Simulation summary

Task: estimate the PBEsol result for the band of the Si-C stretch of CH2 bonded to C and Si (one mode per cell) at the reacting site after the step Si-H* + Si(nPr)Cl3 → Si-Si(nPr)Cl2* + HCl on Si(100)-(2×1), with one H on each dimer atom (1.2 nm² cell) (remark: not checked against measurements; the product may have lower forms; rough, from few k-points).
Answer: IR intensity per cell summed over both in-plane directions 62 km/mol